DFT results

When interstitial Rh in 4H-SiC (total magnetization (μB): 1 for q = +2, 2 for q = +1) is calculated with r2SCAN + one-dimensional multiphonon theory with HSE06 coupling (remark: the spin is unsure; the carrier changes its orbital on the way; from an extrapolated curve; such values missed their lab check badly, and real capture can be far faster), the direct multiphonon capture cross-section at 300 K (hole capture at charge +1) is 1.5e-18 cm².